As1 Ba1 H1 Zn1 (space group P3m1, no. 156) | r2SCAN shifted to the HSE06 gap | refractive index at long wavelengths 2.94 | electronic permittivity 8.66 | refractive index at 589 nm 3.70 | birefringence at long wavelengths 0.345 | birefringence at 589 nm 0.906 | onset of direct absorption at 1 per μm 2.07 eV
Ag1 Cl5 Nd1 Rb1 (space group C2/c, no. 15) | r2SCAN+rVV10 shifted to the HSE06 gap | refractive index at long wavelengths 1.72 | electronic permittivity 2.95 | refractive index at 589 nm 1.75 | birefringence at long wavelengths 0.036 | birefringence at 589 nm 0.042 | Abbe number 34
C7H9N2NaO6 (space group P-1) | r2SCAN+rVV10 shifted to the HSE06 gap | refractive index at long wavelengths 1.79 | electronic permittivity 3.21 | refractive index at 589 nm 1.92 | birefringence at long wavelengths 0.402 | birefringence at 589 nm 0.475 | onset of direct absorption at 1 per μm 2.44 eV
K2CuAsCl6 (space group C2) | r2SCAN+rVV10 shifted to the HSE06 gap | refractive index at long wavelengths 2.09 | electronic permittivity 4.38 | refractive index at 589 nm 2.25 | birefringence at long wavelengths 0.122 | birefringence at 589 nm 0.200 | onset of direct absorption at 1 per μm 2.91 eV
Mn2 Ni1 O8 (space group P-3, no. 147) | r2SCAN+U+rVV10 shifted to the HSE06 gap | refractive index at long wavelengths 2.50 | electronic permittivity 6.24 | refractive index at 589 nm 2.88 | birefringence at long wavelengths 0.032 | birefringence at 589 nm 0.039 | onset of direct absorption at 1 per μm 2.41 eV
Ge4 Lu1 N7 Sr1 (space group P63mc, no. 186) | r2SCAN shifted to the HSE06 gap | refractive index at long wavelengths 2.24 | electronic permittivity 5.01 | refractive index at 589 nm 2.31 | birefringence at long wavelengths 0.018 | birefringence at 589 nm 0.023 | Abbe number 25
Al1 O6 Pb1 Sb1 (space group P-31c, no. 163) | r2SCAN shifted to the HSE06 gap | refractive index at long wavelengths 2.12 | electronic permittivity 4.50 | refractive index at 589 nm 2.28 | birefringence at long wavelengths 0.000 | birefringence at 589 nm 0.149 | onset of direct absorption at 1 per μm 2.06 eV
LiNbO3-type NiTiO3 | r2SCAN+U shifted to the HSE06 gap | refractive index at long wavelengths 2.26 | electronic permittivity 5.12 | refractive index at 589 nm 2.35 | birefringence at long wavelengths 0.118 | birefringence at 589 nm 0.133 | Abbe number 21
YGeF7 (space group P21/c) | r2SCAN shifted to the HSE06 gap | refractive index at long wavelengths 1.46 | electronic permittivity 2.13 | refractive index at 589 nm 1.46 | birefringence at long wavelengths 0.015 | birefringence at 589 nm 0.015 | Abbe number 100
C16H14O5 (space group P-1, no. 2) | r2SCAN+rVV10 shifted to the HSE06 gap | refractive index at long wavelengths 2.01 | electronic permittivity 4.03 | refractive index at 589 nm 2.32 | birefringence at long wavelengths 0.905 | birefringence at 589 nm 1.501 | onset of direct absorption at 1 per μm 2.61 eV
Na3 Np1 Se8 Y3 (space group R-3m, no. 166) | r2SCAN+rVV10 shifted to the HSE06 gap | refractive index at long wavelengths 2.35 | electronic permittivity 5.50 | refractive index at 589 nm 2.51 | birefringence at long wavelengths 0.176 | birefringence at 589 nm 0.246 | onset of direct absorption at 1 per μm 2.56 eV
Br1 Ce1 F1 I1 (space group R3m, no. 160) | r2SCAN+rVV10 shifted to the HSE06 gap | refractive index at long wavelengths 1.86 | electronic permittivity 3.47 | refractive index at 589 nm 1.89 | birefringence at long wavelengths 0.019 | birefringence at 589 nm 0.021 | Abbe number 41
As2 Ba3 S8 (space group R-3m, no. 166) | r2SCAN+rVV10 shifted to the HSE06 gap | refractive index at long wavelengths 2.36 | electronic permittivity 5.56 | refractive index at 589 nm 2.55 | birefringence at long wavelengths 0.100 | birefringence at 589 nm 0.225 | onset of direct absorption at 1 per μm 2.35 eV
Co1 Mn2 O24 P6 Ti3 (space group P1, no. 1) | r2SCAN+U shifted to the HSE06 gap | refractive index at long wavelengths 1.84 | electronic permittivity 3.38 | refractive index at 589 nm 1.90 | birefringence at long wavelengths 0.033 | birefringence at 589 nm 0.042 | onset of direct absorption at 1 per μm 2.75 eV
Ba1 La2 O7 W1 (space group P21/c, no. 14) | r2SCAN shifted to the HSE06 gap | refractive index at long wavelengths 2.12 | electronic permittivity 4.50 | refractive index at 589 nm 2.18 | birefringence at long wavelengths 0.024 | birefringence at 589 nm 0.028 | Abbe number 28
Bi2 Ce1 Li2 Na1 (space group P-3m1, no. 164) | r2SCAN+rVV10 shifted to the HSE06 gap | refractive index at long wavelengths 3.77 | electronic permittivity 14.2 | refractive index at 589 nm 3.78 | birefringence at long wavelengths 0.018 | birefringence at 589 nm 0.212 | onset of direct absorption at 1 per μm 0.95 eV
C10H10BrNS (space group P-1, no. 2) | r2SCAN+rVV10 shifted to the HSE06 gap | refractive index at long wavelengths 1.85 | electronic permittivity 3.44 | refractive index at 589 nm 1.92 | birefringence at long wavelengths 0.400 | birefringence at 589 nm 0.459 | Abbe number 18
As1 O3 Tl1 (space group R-3, no. 148) | r2SCAN+rVV10 shifted to the HSE06 gap | refractive index at long wavelengths 2.09 | electronic permittivity 4.35 | refractive index at 589 nm 2.17 | birefringence at long wavelengths 0.014 | birefringence at 589 nm 0.017 | Abbe number 18
K3Y3PaS8 (space group R-3m) | r2SCAN+rVV10 shifted to the HSE06 gap | refractive index at long wavelengths 2.09 | electronic permittivity 4.38 | refractive index at 589 nm 2.24 | birefringence at long wavelengths 0.137 | birefringence at 589 nm 0.291 | onset of direct absorption at 1 per μm 2.00 eV
O9 P3 V1 (space group Cc, no. 9) | r2SCAN+U shifted to the HSE06 gap | refractive index at long wavelengths 1.63 | electronic permittivity 2.67 | refractive index at 589 nm 1.65 | birefringence at long wavelengths 0.019 | birefringence at 589 nm 0.021 | Abbe number 51
ordered CdTe0.2S0.8 (space group R3m, no. 160) | r2SCAN+rVV10 shifted to the HSE06 gap | refractive index at long wavelengths 2.47 | electronic permittivity 6.10 | refractive index at 589 nm 2.63 | birefringence at long wavelengths 0.041 | birefringence at 589 nm 0.064 | onset of direct absorption at 1 per μm 0.64 eV
Cs3 Nd2 Sc1 Te6 (space group C2/m, no. 12) | r2SCAN+rVV10 shifted to the HSE06 gap | refractive index at long wavelengths 2.53 | electronic permittivity 6.40 | refractive index at 589 nm 2.93 | birefringence at long wavelengths 0.151 | birefringence at 589 nm 0.335 | onset of direct absorption at 1 per μm 2.50 eV
C7H14O2Cl2 (space group P1) | r2SCAN+rVV10 shifted to the HSE06 gap | refractive index at long wavelengths 1.59 | electronic permittivity 2.54 | refractive index at 589 nm 1.61 | birefringence at long wavelengths 0.078 | birefringence at 589 nm 0.083 | Abbe number 65
Ge2 In1 Nb1 O8 (space group I-4m2, no. 119) | r2SCAN shifted to the HSE06 gap | refractive index at long wavelengths 2.04 | electronic permittivity 4.18 | refractive index at 589 nm 2.09 | birefringence at long wavelengths 0.094 | birefringence at 589 nm 0.097 | Abbe number 31